Relaxed structures from a DFT study of these cases:
- a layer of atomic F on the Ni/Si-terminated NiSi(010) surface; axes b < a < c, 5.2 F atoms/nm²
- subsurface interstitial F under the Ni/Si-terminated NiSi(010) surface; axes b < a < c
- inward diffusion of F at the Ni/Si-terminated NiSi(010) surface; axes b < a < c
- outward diffusion of F at the Ni/Si-terminated NiSi(010) surface; axes b < a < c
- the transition state for diffusion of F into the Ni/Si-terminated NiSi(010) surface; axes b < a < c

They can include metastable forms, forms that only their symmetry keeps from distorting, and reference structures, such as a clean host or a free molecule. Many lattices were held, and may come from another functional. Learned potentials proposed many of the starting structures, and made any amorphous part.

A slab (3 F, 28 Ni and 28 Si atoms), relaxed in rev-vdW-DF2 with the first 16 atoms held:
59
Lattice="7.6088 0 0 -0.6272 7.5829 0 0 0 23.6" pbc="T T F"
Ni 6.301 1.15 5.5
Ni 0.941 2.583 5.5
Si 3.208 2.787 5.5
Si 6.317 3.427 5.5
Ni 2.183 4.942 5.5
Ni 4.431 6.374 5.5
Si 6.699 6.578 5.5
Si 2.199 7.218 5.5
Si 4.782 0.365 7.181
Si 0.283 1.005 7.181
Ni 2.55 1.209 7.181
Ni 4.799 2.641 7.181
Si 0.664 4.156 7.181
Si 3.774 4.796 7.181
Ni 6.041 5 7.181
Ni 0.681 6.433 7.181
Si 3.194 2.791 8.836
Si 6.328 3.412 8.828
Si 6.682 6.59 8.826
Si 2.209 7.206 8.834
Ni 6.289 1.14 8.869
Ni 0.932 2.569 8.878
Ni 2.173 4.93 8.877
Ni 4.423 6.363 8.869
Si 4.771 0.368 10.529
Si 0.281 0.987 10.532
Ni 2.552 1.208 10.517
Ni 4.802 2.646 10.512
Si 0.644 4.154 10.532
Si 3.783 4.782 10.525
Ni 6.048 5.001 10.5
Ni 0.674 6.433 10.496
Ni 6.296 1.147 12.194
Ni 0.928 2.578 12.196
Si 3.205 2.781 12.195
Si 6.314 3.435 12.202
Ni 2.175 4.933 12.178
Ni 4.434 6.365 12.18
Si 6.707 6.559 12.205
Si 2.186 7.194 12.174
Si 4.714 0.4 13.808
Si 0.308 0.944 13.83
Ni 2.545 1.184 13.824
Si 0.613 4.197 13.84
Si 3.832 4.763 13.802
Ni 4.811 2.656 13.876
Ni 6.077 4.993 13.922
Ni 0.677 6.456 13.916
Ni 6.266 1.072 15.276
Ni 0.876 2.55 15.275
Ni 2.183 4.908 15.276
Ni 4.382 6.363 15.259
Si 3.099 2.857 15.359
Si 6.343 3.331 15.54
Si 6.621 6.609 15.547
Si 2.268 7.17 15.511
F 2.594 0.211 16.99
F 5.886 3.772 17.043
F -0.439 6.279 17.042

A slab (3 F, 28 Ni and 28 Si atoms), relaxed in rev-vdW-DF2 with the first 16 atoms held:
59
Lattice="7.6088 0 0 -0.6272 7.5829 0 0 0 23.6" pbc="T T F"
Ni 6.301 1.15 5.5
Ni 0.941 2.583 5.5
Si 3.208 2.787 5.5
Si 6.317 3.427 5.5
Ni 2.183 4.942 5.5
Ni 4.431 6.374 5.5
Si 6.699 6.578 5.5
Si 2.199 7.218 5.5
Si 4.782 0.365 7.181
Si 0.283 1.005 7.181
Ni 2.55 1.209 7.181
Ni 4.799 2.641 7.181
Si 0.664 4.156 7.181
Si 3.774 4.796 7.181
Ni 6.041 5 7.181
Ni 0.681 6.433 7.181
Si 3.189 2.793 8.837
Si 6.306 3.408 8.833
Si 6.69 6.584 8.829
Si 2.215 7.217 8.828
Ni 6.282 1.133 8.88
Ni 0.924 2.567 8.875
Ni 2.192 4.936 8.884
Ni 4.423 6.363 8.866
Si 0.303 0.935 10.517
Ni 2.548 1.22 10.529
Ni 4.735 2.607 10.549
Si 0.685 4.166 10.514
Ni 6.072 5.023 10.502
Ni 0.71 6.442 10.492
Si 4.742 0.323 10.552
Si 3.83 4.798 10.557
Si 6.387 3.268 11.896
Ni 6.306 1.045 12.146
Ni 2.205 4.984 12.122
Ni 0.919 2.569 12.204
Si 2.148 7.258 12.234
Si 3.222 2.784 12.345
Ni 4.384 6.399 12.276
Si 6.699 6.511 12.254
F 5.8 3.881 13.355
Si 4.71 0.554 13.806
Si 0.885 4.222 13.796
Si 0.203 0.972 13.92
Ni 0.681 6.519 13.919
Ni 2.449 1.213 13.963
Si 3.394 4.832 14.135
Ni 4.361 2.746 14.529
Ni 6.698 4.923 15.016
Ni 4.623 6.39 15.112
Ni 6.163 1.142 15.399
Ni 0.458 2.717 15.387
Si 2.482 7.095 15.464
Ni 1.695 4.979 15.726
Si 2.633 2.851 15.86
Si 6.755 6.884 15.905
Si 5.931 3.254 16.229
F -0.168 7.114 17.368
F 5.57 3.382 17.805

A slab (3 F, 28 Ni and 28 Si atoms), relaxed in rev-vdW-DF2 with the first 16 atoms held:
59
Lattice="7.6088 0 0 -0.6272 7.5829 0 0 0 23.6" pbc="T T F"
Ni 6.301 1.15 5.5
Ni 0.941 2.583 5.5
Si 3.208 2.787 5.5
Si 6.317 3.427 5.5
Ni 2.183 4.942 5.5
Ni 4.431 6.374 5.5
Si 6.699 6.578 5.5
Si 2.199 7.218 5.5
Si 4.782 0.365 7.181
Si 0.283 1.005 7.181
Ni 2.55 1.209 7.181
Ni 4.799 2.641 7.181
Si 0.664 4.156 7.181
Si 3.774 4.796 7.181
Ni 6.041 5 7.181
Ni 0.681 6.433 7.181
Si 3.196 2.79 8.844
Si 6.318 3.429 8.836
Si 6.672 6.581 8.832
Si 2.2 7.21 8.847
Ni 6.302 1.153 8.854
Ni 0.928 2.559 8.879
Ni 2.159 4.926 8.862
Ni 4.421 6.369 8.88
Si 4.794 0.443 10.488
Ni 2.553 1.218 10.544
Ni 4.828 2.682 10.527
Si 0.595 4.122 10.512
Si 3.753 4.777 10.52
Ni 0.649 6.431 10.478
Si 0.273 0.977 10.559
Ni 6.048 4.977 10.56
Ni 4.491 6.48 11.99
Ni 2.02 4.855 12.063
Si 2.213 7.137 12.123
Ni 0.946 2.57 12.226
Si 3.272 2.76 12.23
Ni 6.35 1.165 12.264
Si 6.746 6.469 12.275
Si 6.327 3.473 12.365
F 3.722 5.08 13.37
Ni 2.616 1.153 13.738
Si 4.832 0.291 13.849
Si 0.389 0.903 13.836
Ni 4.877 2.558 14.028
Si 0.86 4.121 13.979
Ni 0.763 6.392 13.958
Ni 6.307 4.92 14.3
Si 4.148 4.491 14.941
Ni 6.392 1.026 15.363
Ni 0.999 2.414 15.401
Si 2.391 7.183 15.494
Si 3.202 2.386 15.722
Ni 2.14 4.844 15.721
Ni 4.541 6.506 15.652
Si 6.849 6.661 15.72
Si 6.525 3.21 15.774
F -0.13 6.358 17.204
F 6.077 3.617 17.292

A slab (3 F, 28 Ni and 28 Si atoms), relaxed in rev-vdW-DF2 with the first 16 atoms held:
59
Lattice="7.6088 0 0 -0.6272 7.5829 0 0 0 23.6" pbc="T T F"
Ni 6.301 1.15 5.5
Ni 0.941 2.583 5.5
Si 3.208 2.787 5.5
Si 6.317 3.427 5.5
Ni 2.183 4.942 5.5
Ni 4.431 6.374 5.5
Si 6.699 6.578 5.5
Si 2.199 7.218 5.5
Si 4.782 0.365 7.181
Si 0.283 1.005 7.181
Ni 2.55 1.209 7.181
Ni 4.799 2.641 7.181
Si 0.664 4.156 7.181
Si 3.774 4.796 7.181
Ni 6.041 5 7.181
Ni 0.681 6.433 7.181
Si 3.217 2.783 8.839
Si 6.371 3.452 8.814
Ni 4.428 6.358 8.849
Si 2.192 7.137 8.804
Ni 6.313 1.138 8.853
Ni 0.921 2.587 8.9
Ni 2.151 4.894 8.924
Si 6.691 6.582 8.863
Ni 2.47 1.07 10.336
Ni 4.988 2.737 10.379
Si 4.76 0.384 10.493
Si 0.219 1.057 10.61
Si 0.6 4.123 10.645
Si 3.755 4.904 10.569
Ni 6.025 5.035 10.58
Ni 0.594 6.424 10.601
F 3.409 2.462 11.638
Ni 6.186 1.189 12.265
Ni 2.091 5.048 12.258
Ni 4.34 6.456 12.275
Si 6.611 6.591 12.295
Si 2.053 7.311 12.261
Si 6.129 3.513 12.381
Ni 0.671 2.633 12.455
Si 2.77 3.04 13.087
Si 4.625 0.505 13.952
Si 0.1 0.965 13.993
Si 3.722 4.98 14.025
Ni 0.548 6.504 14.033
Ni 2.356 1.134 14.065
Si 0.495 4.294 14.053
Ni 5.976 5.098 14.138
Ni 4.735 2.788 14.238
Ni 0.786 2.585 15.437
Ni 6.146 1.151 15.536
Ni 4.31 6.505 15.528
Ni 2.084 4.913 15.554
Si 2.197 7.179 15.664
Si 3.032 2.79 15.805
Si 6.306 3.428 15.798
Si 6.556 6.706 15.751
F -0.371 6.482 17.219
F 5.944 3.932 17.306

A slab (3 F, 28 Ni and 28 Si atoms), relaxed in rev-vdW-DF2 with the first 16 atoms held:
59
Lattice="7.6088 0 0 -0.6272 7.5829 0 0 0 23.6" pbc="T T F"
Ni 6.301 1.15 5.5
Ni 0.941 2.583 5.5
Si 3.208 2.787 5.5
Si 6.317 3.427 5.5
Ni 2.183 4.942 5.5
Ni 4.431 6.374 5.5
Si 6.699 6.578 5.5
Si 2.199 7.218 5.5
Si 4.782 0.365 7.181
Si 0.283 1.005 7.181
Ni 2.55 1.209 7.181
Ni 4.799 2.641 7.181
Si 0.664 4.156 7.181
Si 3.774 4.796 7.181
Ni 6.041 5 7.181
Ni 0.681 6.433 7.181
Si 3.126 2.771 8.802
Si 6.313 3.434 8.84
Si 6.718 6.635 8.815
Ni 6.306 1.135 8.895
Ni 0.898 2.545 8.912
Ni 2.163 4.936 8.852
Ni 4.419 6.385 8.854
Si 2.204 7.216 8.868
Ni 4.662 2.553 10.339
Ni 6.123 5.19 10.379
Si 3.797 4.77 10.481
Si 4.847 0.316 10.604
Si 0.254 0.947 10.642
Ni 2.55 1.127 10.61
Si 0.755 4.129 10.571
Ni 0.711 6.413 10.574
F 5.948 3.596 11.659
Ni 4.476 6.261 12.239
Ni 1.05 2.498 12.273
Si 3.325 2.679 12.293
Ni 2.278 4.849 12.252
Si 2.227 7.118 12.269
Si 6.782 6.371 12.381
Ni 6.375 0.881 12.456
Si 6.607 3.009 13.089
Si 4.738 0.204 13.963
Si 0.429 0.782 14.034
Ni 2.615 1.111 13.951
Si 0.903 4.099 14.03
Si 3.899 4.701 14
Ni 0.796 6.328 14.067
Ni 4.745 2.505 14.177
Ni 6.193 4.861 14.336
Ni 6.319 0.974 15.415
Ni 0.882 2.43 15.525
Ni 4.449 6.278 15.548
Ni 2.312 4.821 15.607
Si 3.1 2.685 15.735
Si 2.359 7.139 15.702
Si 6.722 6.555 15.785
Si 6.336 3.2 15.93
F -0.256 6.347 17.276
F 5.872 3.619 17.435

A slab (3 F, 28 Ni and 28 Si atoms), relaxed in rev-vdW-DF2 with the first 16 atoms held:
59
Lattice="7.6088 0 0 -0.6272 7.5829 0 0 0 23.6" pbc="T T F"
Ni 6.301 1.15 5.5
Ni 0.941 2.583 5.5
Si 3.208 2.787 5.5
Si 6.317 3.427 5.5
Ni 2.183 4.942 5.5
Ni 4.431 6.374 5.5
Si 6.699 6.578 5.5
Si 2.199 7.218 5.5
Si 4.782 0.365 7.181
Si 0.283 1.005 7.181
Ni 2.55 1.209 7.181
Ni 4.799 2.641 7.181
Si 0.664 4.156 7.181
Si 3.774 4.796 7.181
Ni 6.041 5 7.181
Ni 0.681 6.433 7.181
Si 3.157 2.838 8.844
Ni 4.402 6.318 8.8
Ni 6.37 1.212 8.854
Ni 0.928 2.579 8.919
Si 6.362 3.492 8.879
Ni 2.135 4.925 8.911
Si 6.665 6.558 8.899
Si 2.038 7.186 8.892
Si 4.558 0.635 9.945
Ni 4.804 2.776 10.484
Si 0.663 4.121 10.642
Si 3.766 4.842 10.591
Ni 6.067 4.986 10.648
Ni 0.623 6.411 10.627
Si 0.206 1.014 10.674
Ni 2.483 1.176 10.659
F 5.156 0.042 11.385
Ni 0.993 2.566 12.319
Si 3.307 2.754 12.297
Ni 2.199 4.834 12.322
Si 6.303 3.408 12.384
Si 2.091 7.076 12.36
Si 6.734 6.44 12.473
Ni 6.488 1.156 12.598
Ni 4.436 5.989 12.602
Ni 2.654 1.143 13.9
Si 4.804 0.268 14.047
Si 0.452 0.864 14.09
Ni 4.834 2.555 14.106
Si 0.725 4.055 14.075
Ni 0.733 6.313 14.134
Si 3.802 4.58 14.163
Ni 6.138 4.843 14.222
Ni 6.357 0.984 15.499
Ni 4.443 6.258 15.535
Ni 0.954 2.432 15.588
Ni 2.204 4.779 15.648
Si 2.335 7.111 15.644
Si 3.187 2.632 15.747
Si 6.404 3.216 15.819
Si 6.696 6.514 15.79
F 5.954 3.671 17.322
F -0.311 6.241 17.285

A slab (3 F, 28 Ni and 28 Si atoms), relaxed in rev-vdW-DF2 with the first 16 atoms held:
59
Lattice="7.6088 0 0 -0.6272 7.5829 0 0 0 23.6" pbc="T T F"
Ni 6.301 1.15 5.5
Ni 0.941 2.583 5.5
Si 3.208 2.787 5.5
Si 6.317 3.427 5.5
Ni 2.183 4.942 5.5
Ni 4.431 6.374 5.5
Si 6.699 6.578 5.5
Si 2.199 7.218 5.5
Si 4.782 0.365 7.181
Si 0.283 1.005 7.181
Ni 2.55 1.209 7.181
Ni 4.799 2.641 7.181
Si 0.664 4.156 7.181
Si 3.774 4.796 7.181
Ni 6.041 5 7.181
Ni 0.681 6.433 7.181
Si 3.19 2.792 8.829
Si 6.331 3.41 8.825
Si 6.684 6.593 8.83
Si 2.207 7.206 8.833
Ni 6.292 1.141 8.868
Ni 0.93 2.568 8.869
Ni 2.17 4.929 8.872
Ni 4.422 6.365 8.876
Si 4.774 0.381 10.527
Si 0.284 1.002 10.541
Ni 2.554 1.215 10.511
Ni 4.799 2.649 10.503
Si 0.649 4.141 10.54
Si 3.782 4.769 10.517
Ni 6.048 4.995 10.49
Ni 0.675 6.431 10.495
Ni 4.433 6.367 12.144
Ni 6.299 1.154 12.208
Ni 0.915 2.576 12.237
Si 3.199 2.79 12.207
Si 6.31 3.43 12.185
Ni 2.19 4.915 12.158
Si 6.703 6.561 12.191
Si 2.189 7.185 12.151
Si 4.72 0.396 13.777
Ni 2.531 1.18 13.816
Ni 6.051 5.009 13.808
Ni 0.727 6.434 13.792
Si 0.301 0.853 13.856
Ni 4.793 2.678 13.873
Si 0.595 4.21 13.875
Si 3.81 4.807 13.855
Ni 6.244 1.181 15.259
Ni 0.855 2.501 15.278
Ni 2.163 4.88 15.337
Ni 4.497 6.443 15.335
Si 3.1 2.816 15.41
Si 2.319 7.107 15.374
Si 6.348 3.427 15.515
Si 5.985 7.302 16.853
F 5.994 4.038 16.99
F -0.182 6.663 17.219
F 6.013 0.043 18.317

A slab (3 F, 28 Ni and 28 Si atoms), relaxed in rev-vdW-DF2 with the first 16 atoms held:
59
Lattice="7.6088 0 0 -0.6272 7.5829 0 0 0 23.6" pbc="T T F"
Ni 6.301 1.15 5.5
Ni 0.941 2.583 5.5
Si 3.208 2.787 5.5
Si 6.317 3.427 5.5
Ni 2.183 4.942 5.5
Ni 4.431 6.374 5.5
Si 6.699 6.578 5.5
Si 2.199 7.218 5.5
Si 4.782 0.365 7.181
Si 0.283 1.005 7.181
Ni 2.55 1.209 7.181
Ni 4.799 2.641 7.181
Si 0.664 4.156 7.181
Si 3.774 4.796 7.181
Ni 6.041 5 7.181
Ni 0.681 6.433 7.181
Si 3.195 2.786 8.847
Si 6.328 3.416 8.837
Si 6.689 6.581 8.829
Si 2.208 7.2 8.834
Ni 6.286 1.138 8.862
Ni 0.927 2.566 8.884
Ni 2.172 4.929 8.881
Ni 4.425 6.374 8.859
Si 4.783 0.375 10.542
Si 0.267 0.939 10.511
Ni 2.569 1.182 10.5
Ni 4.811 2.661 10.528
Si 0.618 4.155 10.548
Si 3.808 4.794 10.507
Ni 6.048 5.019 10.498
Ni 0.663 6.429 10.526
Ni 0.907 2.468 12.021
Ni 2.217 4.952 12.072
Ni 6.293 1.167 12.218
Si 3.195 2.838 12.183
Ni 4.465 6.387 12.186
Si 2.175 7.17 12.185
Si 6.242 3.488 12.279
Si 6.762 6.457 12.33
Si 0.325 0.992 13.748
Ni 2.575 1.218 13.712
Si 4.712 0.432 13.795
F 0.799 3.552 13.894
Si 3.704 4.867 13.896
Ni 4.687 2.72 13.99
Ni 5.981 5.061 14.056
Ni 0.686 6.494 14.147
Si 0.376 4.472 15.244
Ni 6.272 1.173 15.265
Ni 4.396 6.503 15.368
Si 2.837 2.834 15.491
Ni 2.4 5.088 15.7
Si 2.35 7.388 15.675
Ni 1.206 1.185 15.807
Si 6.024 3.322 15.783
Si 6.604 6.801 15.761
F 5.442 3.733 17.25
F 6.96 6.253 17.271

A slab (3 F, 28 Ni and 28 Si atoms), relaxed in rev-vdW-DF2 with the first 16 atoms held:
59
Lattice="7.6088 0 0 -0.6272 7.5829 0 0 0 23.6" pbc="T T F"
Ni 6.301 1.15 5.5
Ni 0.941 2.583 5.5
Si 3.208 2.787 5.5
Si 6.317 3.427 5.5
Ni 2.183 4.942 5.5
Ni 4.431 6.374 5.5
Si 6.699 6.578 5.5
Si 2.199 7.218 5.5
Si 4.782 0.365 7.181
Si 0.283 1.005 7.181
Ni 2.55 1.209 7.181
Ni 4.799 2.641 7.181
Si 0.664 4.156 7.181
Si 3.774 4.796 7.181
Ni 6.041 5 7.181
Ni 0.681 6.433 7.181
Si 3.188 2.78 8.845
Si 6.327 3.413 8.828
Si 6.691 6.587 8.829
Si 2.204 7.206 8.842
Ni 6.292 1.137 8.865
Ni 0.925 2.564 8.881
Ni 2.171 4.928 8.882
Ni 4.425 6.376 8.854
Si 4.792 0.369 10.548
Si 0.281 0.962 10.531
Ni 2.572 1.186 10.526
Ni 4.808 2.657 10.513
Si 0.605 4.148 10.543
Si 3.803 4.797 10.504
Ni 6.042 5.018 10.483
Ni 0.664 6.425 10.524
Ni 0.917 2.52 12.086
Ni 2.192 4.932 12.067
Ni 6.305 1.166 12.212
Si 3.21 2.852 12.189
Ni 4.459 6.38 12.194
Si 2.213 7.145 12.173
Si 6.23 3.476 12.251
Si 6.735 6.441 12.307
Si 0.398 0.936 13.672
Ni 2.651 1.212 13.651
Si 4.816 0.403 13.893
Si 3.619 4.839 13.89
Ni 4.74 2.702 13.972
F 0.525 3.73 13.989
Ni 5.885 5.044 14.033
Ni 0.678 6.451 14.046
Ni 6.447 1.308 15.282
Ni 4.378 6.401 15.428
Si 2.976 2.672 15.538
Si 2.318 7.21 15.568
Ni 1.269 1.106 15.729
Si 0.544 3.278 15.674
Ni 2.259 4.881 15.665
Si 6.644 6.701 15.654
Si 5.789 3.59 15.792
F 6.962 6.283 17.212
F 5.282 3.842 17.32

A slab (3 F, 28 Ni and 28 Si atoms), relaxed in rev-vdW-DF2 with the first 16 atoms held:
59
Lattice="7.6088 0 0 -0.6272 7.5829 0 0 0 23.6" pbc="T T F"
Ni 6.301 1.15 5.5
Ni 0.941 2.583 5.5
Si 3.208 2.787 5.5
Si 6.317 3.427 5.5
Ni 2.183 4.942 5.5
Ni 4.431 6.374 5.5
Si 6.699 6.578 5.5
Si 2.199 7.218 5.5
Si 4.782 0.365 7.181
Si 0.283 1.005 7.181
Ni 2.55 1.209 7.181
Ni 4.799 2.641 7.181
Si 0.664 4.156 7.181
Si 3.774 4.796 7.181
Ni 6.041 5 7.181
Ni 0.681 6.433 7.181
Si 3.193 2.791 8.839
Si 6.33 3.42 8.839
Si 6.694 6.573 8.839
Si 2.202 7.199 8.839
Ni 6.283 1.137 8.861
Ni 0.928 2.558 8.874
Ni 2.174 4.934 8.883
Ni 4.428 6.376 8.863
Si 4.768 0.372 10.548
Si 0.24 0.934 10.52
Ni 2.55 1.189 10.495
Ni 4.813 2.65 10.511
Si 0.639 4.136 10.528
Si 3.84 4.795 10.492
Ni 6.072 5.02 10.536
Ni 0.654 6.432 10.558
Ni 0.88 2.417 12.044
Ni 2.286 5.005 12.017
Si 3.191 2.819 12.163
Ni 4.449 6.415 12.233
Si 2.108 7.244 12.24
Ni 6.266 1.158 12.253
Si 6.2 3.466 12.27
Si 6.737 6.545 12.361
F 0.943 4.039 13.386
Si 4.635 0.458 13.819
Ni 2.481 1.304 13.846
Si 0.244 1.106 13.911
Si 3.699 4.896 13.912
Ni 4.679 2.734 13.97
Ni 5.978 5.035 14.085
Ni 0.637 6.638 14.211
Si 0.43 4.474 14.964
Ni 6.155 1.139 15.346
Ni 4.326 6.517 15.392
Si 2.98 2.953 15.524
Ni 0.784 2.385 15.714
Si 6.1 3.312 15.74
Ni 2.332 5.156 15.703
Si 6.521 6.743 15.722
Si 2.285 7.478 15.7
F 5.654 3.829 17.222
F 7.035 6.42 17.239

A slab (3 F, 28 Ni and 28 Si atoms), relaxed in rev-vdW-DF2 with the first 16 atoms held:
59
Lattice="7.6088 0 0 -0.6272 7.5829 0 0 0 23.6" pbc="T T F"
Ni 6.301 1.15 5.5
Ni 0.941 2.583 5.5
Si 3.208 2.787 5.5
Si 6.317 3.427 5.5
Ni 2.183 4.942 5.5
Ni 4.431 6.374 5.5
Si 6.699 6.578 5.5
Si 2.199 7.218 5.5
Si 4.782 0.365 7.181
Si 0.283 1.005 7.181
Ni 2.55 1.209 7.181
Ni 4.799 2.641 7.181
Si 0.664 4.156 7.181
Si 3.774 4.796 7.181
Ni 6.041 5 7.181
Ni 0.681 6.433 7.181
Si 3.176 2.785 8.832
Si 6.304 3.414 8.834
Si 6.688 6.59 8.83
Si 2.211 7.22 8.839
Ni 6.285 1.137 8.874
Ni 0.916 2.565 8.882
Ni 2.189 4.936 8.876
Ni 4.425 6.369 8.866
Si 0.294 0.939 10.544
Ni 2.546 1.217 10.545
Ni 4.737 2.605 10.522
Si 0.671 4.174 10.505
Si 3.835 4.797 10.533
Ni 6.074 5.032 10.524
Ni 0.693 6.442 10.493
Si 4.774 0.335 10.56
Si 6.382 3.24 11.872
Ni 2.189 4.963 12.09
Ni 6.345 1.014 12.209
Ni 0.909 2.631 12.214
Si 2.163 7.19 12.185
Si 3.23 2.825 12.307
Ni 4.411 6.38 12.266
Si 6.72 6.477 12.341
F 5.769 3.709 13.373
Ni 2.465 1.205 13.694
Si 4.696 0.586 13.819
Si 0.882 4.341 13.884
Si 3.588 4.942 13.949
Si 0.242 1.212 14.06
Ni 0.67 6.625 14.059
Ni 4.142 2.797 14.644
Ni 6.456 5.115 14.717
Ni 4.412 6.508 15.311
Ni 6.087 1.315 15.436
Ni 0.33 3.013 15.556
Ni 2.159 4.947 15.627
Si 2.333 7.392 15.588
Si 6.625 6.972 15.827
Si 2.408 2.253 15.927
Si 5.733 3.514 16.161
F -0.328 6.994 17.32
F 5.384 3.799 17.721
